First-principles data

## potassium cadmium oxide (K$_2$CdO$_2$) [Pbcn, No. 60]
DFT-r2SCAN results
bulk modulus: 47 GPa